Calculated properties

According to PBEsol, the band of the C-C stretch of CH3 bonded to C (2 modes per cell) at the reacting site after the step ZnEt2 → ZnEt* + Et* on pristine Ir(111) (1.0 nm² cell) (remark: such values missed their lab check in r2SCAN+rVV10; the product may have lower forms) has an intensity-weighted average harmonic wavenumber of 1012 cm⁻¹. At the HSE06 on r2SCAN geometries level, bulk BP (F-43m) in which C substitutes for 3.12% of the P (N_C = 1.3×10²¹ cm⁻³) (periodic array of neutral dopants, at the undoped r2SCAN lattice, no spin-orbit coupling) (remark: this method missed its lab check) shows a hole optical effective mass of 0.414 m_0 and an unscreened plasma energy ħω_p of 2.11 eV. At the r2SCAN+rVV10 level, O-deficient antipolar orthorhombic (Pbca) HfO2 with 3.12% of the O sites vacant, uncompensated (clamped to the polar phase's (111) plane at 0% biaxial strain, in its own lowest orientation, Hf32O62 cell) shows a Bader charge of Hf (average) of 2.65 e and a Bader charge of O (average) of -1.37 e. According to PBE0-D3(BJ)//ωB97X-D3(BJ), the product complex for the gas-phase ligand-exchange reaction AlHCl2 + SiH4 → AlH2Cl + SiH3Cl (singlet) (remark: not checked against measurements) has an enthalpy at 298 K with respect to the infinitely separated reactants of 31.6 kJ/mol. At the r2SCAN on HSE06 geometries level, As on N's site next to Li on Ga's site in wurtzite GaN in P63mc (charge +1, spin 1/2, about C1 symmetry, nucleus: Ga with 4 N at 1.90 to 1.97 Å, 3.22 Å from the atom with the most spin) (remark: a lower, rearranged state exists) shows a ⁶⁹Ga quadrupole coupling constant of -14.1 MHz and a spin density integrated over the atom's Voronoi cell of -0.003 electrons. According to DD-PBE0 on HSE06 geometries, the Vac_O-Y_Zr complex in monoclinic ZrO2 in P21/c, monoclinic (charge 0, spin 1/2, on the O site with 3 Zr at a mean 2.09 Å, about C1 symmetry, nucleus: O with 2 Zr at 2.03 to 2.07 Å and 1 Y at 2.24 Å, 3.67 Å from the atom with the most spin) has a ¹⁷O isotropic hyperfine coupling constant of -6.35 MHz, an A_dip(¹⁷O) (A∥ = A_iso + 2A_dip) of -1.77 MHz, an e²qQ/h for ¹⁷O of 1.28 MHz and a spin density integrated over the atom's Voronoi cell of 0.028 electrons. At the HSE06 on r2SCAN geometries level, an In atom (bonded to 6 O at 2.10 to 2.24 Å) in amorphous In-Ga-Zn oxide (In:Ga:Zn = 10:1:1) (defect-free, quenched sample 7) (remark: such values missed their lab check, which had only other elements; a learned potential made the glass) shows a C_Q(¹¹⁵In) of 240 MHz. According to r²SCAN, an O atom (bonded to 1 In, 1 Ga and 1 Zn; 2.60 Å from the defect) at an O vacancy holding one H (charge +1; as H on metal; the missing O was bonded to 1 In, 1 Ga and 1 Zn; nearest metals Zn at 1.8 Å, In at 2.0 Å, Ga at 2.5 Å, Ga at 3.3 Å and In at 3.7 Å) in a-InGaZnO4 (cooling rate 3 K/ps) (remark: such values missed their lab check; a learned potential made the glass) has a ¹⁷O QCC (C_Q) of 3.51 MHz and an electric-field-gradient (EFG) asymmetry η of 0.69. According to LAK on r2SCAN geometries, a Zn atom (bonded to 5 O; 2.71 Å from the defect) at interstitial H (charge +1; as a hydroxyl; nearest metals Zn at 2.5 Å, Zn at 2.5 Å, Zn at 2.7 Å, Zn at 2.7 Å and In at 2.8 Å) in amorphous indium-zinc oxide (1:2 In:Zn) (remark: such values missed their lab check; a learned potential made the glass) has a ⁶⁷Zn quadrupolar coupling constant C_Q of 25.2 MHz. At the LDA level, Al-doped polar orthorhombic Hf0.25Zr0.75O2 (Pca2₁) with Al on 6.25% of cation sites and charge-compensating vacancies on 1.56% of O sites (stress-free, one quasi-random Zr23Hf7Al2O63 cell, single domain, axis 1 the long one and 3 along the polarization as counted from fluorite) (remark: not checked against measurements; functionals disagree widely) shows a piezoelectric coefficient e33 of -1.69 C/m². According to r2SCAN on r2SCAN+rVV10 geometries, hexagonal 2H-MoTe2 (P63/mmc) with Te sites 1.56% occupied by P (4.1×10²⁰ dopants/cm³) (bulk layered crystal, periodic array of neutral dopants, at the undoped r2SCAN+rVV10 lattice, no spin-orbit coupling) (remark: not checked against measurements; its carriers are neither clearly free nor bound) has a magnetic moment per dopant atom of 0.98 μB, a magnetic moment of the phosphorus atom of 0.16 μB and a magnetic moment on the atoms neighboring P of 0.18 μB. According to TASK, near-interface P_Si in the HfO2/Si(001) system (0.4 Å into the Si from interface 1, the upper (001) face of Si against HfO2) (remark: one site in one model; one charge is only metastable; includes a wider rearrangement of the stack; the same calculation in HSE06 missed its lab check) has a (+1/0) charge transition level above the Si VBM of 1.36 eV. According to RPBE, a 5-atom Zn cluster on bare TaC(100) (unreacted with the surface) (remark: the same calculation in r2SCAN+rVV10 missed its lab check; a larger cell may hold a lower, longer shape) has a relative energy of the upright or heaped isomer with respect to the flat-lying isomer of -0.06 eV. According to PBEsol, the band of the torsion of OH bonded to Ge (mixed with the torsion of OH bonded to Si; the lower in wavenumber of 2 such; one mode per cell) at the reacting site after the step Ge-O-H* + Hf(NMe2)4 → Ge-O-Hf(NMe2)3* + HNMe2 (earlier: GeCl4 binds at O-H and loses Cl as HCl, then H2O replaces the grafted group's Cl with OH, releasing HCl (three times)) on (101)-oriented alpha-cristobalite SiO2 with 4.9 Q3 Si-OH surface sites per nm² (1.6 nm² cell) (remark: not checked against measurements; the product may have lower forms; less sure, as it couples to atoms that were held; rough, from few k-points) has an IIR per cell (in-plane, x + y) of 25 km/mol. At the r²SCAN level, an O vacancy near the interface of orthorhombic HfO2(100) on amorphous SiO2 (5.8 Å into the orthorhombic HfO2 from interface 1, total charge +1, reaction: H in the O vacancy → the vacancy + H on a nearby anion) (remark: one path at one site in one model; the end is hardly a minimum; not checked against measurements) shows an Ea,rev of 0.02 eV and a ΔE = E_final − E_initial of 2.93 eV. According to RPBE//r2SCAN+rVV10, the reaction GeCl3* + H* → GeCl2* + HCl(g) (elimination from an adsorbed fragment; the group's Cl leaves with the other site's H) at neighbouring atoms of two dimers in one row (Ge-GeCl3 and Ge-H) on H-terminated Ge(001)-(2×1) except at the reaction site (2.56 nm² cell) (remark: not checked against measurements; its electronic state is in doubt; the path's product lies well above the lowest) has a reverse barrier from the adsorbed products of -0.08 eV.